Calculated properties

When ordered AlP₀.₂₅As₀.₇₅ (space group No. 38) (under biaxial strain of +0.75% in the (001) plane) is calculated with DFT-HSE06, the computed band gap is 2.05 eV. When Au2ZnSnTe4 (space group I-42m) (+3.38% shear strain between [110] and [001]) is calculated with DFT-r2SCAN (remark: doubtful: it includes the strain energy of another functional's geometry), the E_strain is 2.692 meV/atom.